Calculated properties

Q: What does r²SCAN with semicore states give for an O atom (bonded to 2 In and 1 Ga at 1.85 to 2.16 Å) in amorphous phase of In-Ga-Zn-O with 2:3:1 cation stoichiometry (defect-free quenched configuration #8) (remark: such values missed their lab check; a learned potential made the glass)?
A: The electric quadrupole coupling constant C_Q of the O-17 nucleus is 4.82 MHz.

Task: estimate the LAK on r²SCAN geometries result for an O atom (bonded to 1 Ga and 2 Zn at 1.81 to 1.97 Å) in amorphous GaZnO_x (Ga/Zn = 1/2) (defect-free quenched configuration #4) (remark: such values missed their lab check; a learned potential made the glass).
Answer: electric quadrupole coupling constant C_Q of the O-17 nucleus 4.77 MHz

Q: What does HSE06 on r²SCAN geometries give for an O atom (bonded to 4 In; to 3 In without the defect; 3.75 Å from the defect) at interstitial H (charge -1; as a hydroxyl; nearest metals In at 2.6 Å, In at 2.6 Å, In at 2.6 Å, Ga at 2.7 Å and Zn at 2.9 Å) in amorphous In-Ga-Zn oxide (In:Ga:Zn = 5:1:6) (remark: such values missed their lab check; a learned potential made the glass; it may ionize in a larger cell; metals trap two of the electrons, and in HSE06 such forms are almost never as stable as charge +1; includes a lasting rearrangement of the glass)?
A: The electric quadrupole coupling constant C_Q of the O-17 nucleus is 2.90 MHz.

Task: estimate the HSE06 on r²SCAN geometries result for an O atom (bonded to 2 In and 1 Zn; 2.63 Å from the defect) at interstitial H (charge +1; as a hydroxyl; nearest metals In at 2.7 Å, In at 2.7 Å, In at 2.9 Å, Zn at 3.1 Å and In at 3.1 Å) in amorphous phase of In-Ga-Zn-O with 10:1:1 cation stoichiometry (remark: such values missed their lab check; a learned potential made the glass).
Answer: electric quadrupole coupling constant C_Q of the O-17 nucleus 4.09 MHz

Q: What does r2SCAN give for an O atom (bonded to 1 In, 1 Ga and 1 Zn; 2.98 Å from the defect) at an O vacancy holding one H (charge -1; as H on metal; the missing O was bonded to 1 In, 1 Ga and 1 Zn; nearest metals Ga at 1.5 Å, In at 1.8 Å, Zn at 2.3 Å, In at 3.4 Å and Ga at 3.6 Å) in amorphous phase of In-Ga-Zn-O with 1:4:1 cation stoichiometry (remark: such values missed their lab check; a learned potential made the glass; metals trap two of the electrons, and in HSE06 such forms are almost never as stable as charge +1)?
A: The electric quadrupole coupling constant C_Q of the O-17 nucleus is 4.85 MHz and the η (EFG) is 0.54.

Q: What does HSE06 on r²SCAN geometries give for an O atom (bonded to 3 In and 1 Zn; 3.03 Å from the defect) at an O vacancy with one H 2.2 Å away (charge -1; as H on metal; the missing O was bonded to 2 In and 2 Ga; the metals nearest to the vacant site are In at 1.5 Å, Zn at 1.7 Å, In at 2.3 Å, Ga at 2.8 Å and Ga at 3.7 Å) in amorphous phase of In-Ga-Zn-O with 4:2:3 cation stoichiometry (remark: such values missed their lab check; a learned potential made the glass; metals trap two of the electrons, and in HSE06 such forms are almost never as stable as charge +1; the sign means little, as η is near 1)?
A: The electric quadrupole coupling constant C_Q of the O-17 nucleus is -1.92 MHz.

Task: estimate the HSE06 on r²SCAN geometries result for an O atom (bonded to 1 In, 1 Ga and 1 Zn; 3.76 Å from the defect) at an O vacancy (charge +2; the missing O was bonded to 2 In, 1 Ga and 1 Zn; nearest metals Zn at 2.2 Å, Ga at 2.3 Å, In at 2.5 Å, In at 2.5 Å and Ga at 3.2 Å) in amorphous phase of In-Ga-Zn-O with 4:1:1 cation stoichiometry (remark: such values missed their lab check; a learned potential made the glass; includes a lasting rearrangement of the glass).
Answer: electric quadrupole coupling constant C_Q of the O-17 nucleus 5.43 MHz

Task: estimate the HSE06 on r²SCAN geometries result for an O atom (bonded to 3 In and 1 Zn; to 2 In and 2 Zn without the defect; 1.94 Å from the defect) at an O vacancy (charge +2; the missing O was bonded to 3 In and 1 Zn; nearest metals In at 2.0 Å, Zn at 2.4 Å, In at 2.5 Å, In at 2.6 Å and Zn at 3.2 Å) in amorphous In-Zn oxide (In:Zn = 2:1) (remark: such values missed their lab check; a learned potential made the glass).
Answer: electric quadrupole coupling constant C_Q of the O-17 nucleus 3.03 MHz

Task: estimate the LAK on r²SCAN geometries result for an O atom (bonded to 3 Ga and 1 Zn; 3.54 Å from the defect) at interstitial H (charge -1; as a hydroxyl; nearest metals Ga at 2.4 Å, Ga at 2.5 Å, Ga at 2.6 Å, Ga at 2.6 Å and Ga at 2.9 Å) in amorphous GaZnO_x (Ga/Zn = 5/1) (remark: such values missed their lab check; a learned potential made the glass; metals trap two of the electrons; includes a lasting rearrangement of the glass; the sign means little, as η is near 1).
Answer: electric quadrupole coupling constant C_Q of the O-17 nucleus -2.47 MHz

Q: What does HSE06 on r²SCAN geometries give for an O atom (bonded to 3 In and 1 Ga; 3.62 Å from the defect) at interstitial H (charge +1; as a hydroxyl; nearest metals Ga at 2.3 Å, In at 2.7 Å, In at 2.7 Å, In at 2.9 Å and In at 2.9 Å) in amorphous phase of In-Ga-Zn-O with 3:1:2 cation stoichiometry (remark: such values missed their lab check; a learned potential made the glass; includes a lasting rearrangement of the glass)?
A: The electric quadrupole coupling constant C_Q of the O-17 nucleus is 1.77 MHz.

Task: estimate the r2SCAN result for an O atom (bonded to 2 In and 1 Ga; 2.55 Å from the defect) at an O vacancy holding one H (charge -1; as H on metal; the missing O was bonded to 3 In; nearest metals In at 1.7 Å, In at 1.7 Å, In at 2.2 Å, Zn at 3.1 Å and Zn at 3.3 Å) in reduced-density amorphous InGaZnO₄ (ρ = 4.75 g cm⁻³) (remark: such values missed their lab check; a learned potential made the glass; it may ionize in a larger cell; metals trap two of the electrons, and in HSE06 such forms are almost never as stable as charge +1).
Answer: electric quadrupole coupling constant C_Q of the O-17 nucleus 4.07 MHz and η (EFG) 0.27

Task: estimate the LAK on r²SCAN geometries result for an O atom (bonded to 3 In and 1 Ga; 2.72 Å from the defect) at an O vacancy (charge +2; the missing O was bonded to 3 In; nearest metals In at 2.2 Å, In at 2.5 Å, In at 3.1 Å, Ga at 3.5 Å and In at 3.5 Å) in amorphous In-Ga-Zn oxide (In:Ga:Zn = 3:1:1) (remark: such values missed their lab check; a learned potential made the glass).
Answer: electric quadrupole coupling constant C_Q of the O-17 nucleus 3.35 MHz